DFT results

[r2SCAN] amorphous InGaZnO₄ quenched at 3 K/ps, O atom (bonded to 2 In and 2 Zn; 3.08 Å from the defect) at an O vacancy holding one H (charge -1; as H on metal; the missing O was bonded to 2 Ga and 2 Zn; nearest metals Zn at 1.3 Å, Zn at 1.6 Å, Ga at 2.3 Å, In at 2.8 Å and Ga at 3.2 Å) (remark: such values missed their lab check; a learned potential made the glass; it may ionize in a larger cell; metals trap two of the electrons, and in HSE06 such forms are almost never as stable as charge +1; the sign means little, as η is near 1): quadrupole coupling C_Q of ¹⁷O = 2.62 MHz, field-gradient asymmetry η = 0.99